GaNi2Zn in P4/mmm, (110) slab, 10.1 Å film / WC / calculated VBM–CBM gap: 0.00 eV